MACE-MPA-0 (machine-learned potential) run on trigonal Ba₅Ta₃NbO₁₅ in No. 156 finished: formation energy from the elements = -3.13 eV atom⁻¹